A surface Co atom (bonded to 9 Co, and to Si and Cl of the adsorbate; 0.2 Å above the adsorbate-free surface's top heavy atom; one of 3 alike) beside reacted Si2Cl6 (split into Cl3Si2 (on Co) and 3 × Cl (on Co)) on clean Co(0001) (coverage 1.19 per nm²) was studied in PBEsol ΔSCF on r²SCAN+rVV10 geometries (remark: its lab check passed, but had no case like this; its calibration, in a metal, may not carry over; other products may be lower; about the mean of a spin-split line), where its core-level Co 2p3/2 binding energy (from the Fermi level, calibrated to one measured line) equals 778.16 eV. Within RPBE ΔSCF on r²SCAN+rVV10 geometries, a surface Co atom (bonded to 6 Si, and to Cl and Ta of the adsorbate; 0.5 Å below the adsorbate-free surface's top heavy atom) beside reacted TaCl5 (split into Cl3Ta (on Co and Si), Cl (on Si) and Cl (on Co and Si)) on bare CoSi2(111), ending in a Si-Co-Si trilayer (coverage 0.91 per nm²) (remark: its lab check passed, but had no case like this; its calibration, in a metal, may not carry over; other products may be lower) is found to have a core-level Co 2p3/2 binding energy (from the Fermi level, calibrated to one measured line) of 778.32 eV.